rVV10 gives a vanadium substitutional on molybdenum in W2MoS4Se2 [P-6m2] (1/4 substitution) a substitution energy of 0.11 eV.
GGA-PBEsol predicts that the La-Pd-Ga compound LaPd2Ga [R-3m] (remark: without LO-TO splitting) has a highest Γ-point phonon frequency of 197 cm⁻¹.
GGA-PBEsol predicts that In substituting for Nb in rock-salt NbC [Fm-3m] (1 in 16) has a DOS within ~0.4 eV of EF of 0.365 states/eV per atom.
r²SCAN gives a neutral Ge vacancy in Sn2GeSi5 [Cmm2] (32-atom cell) an avg. 1NN radial relaxation around the defect (+ outward, − inward) of -0.163 Å and a max. displacement of host atoms of 0.473 Å.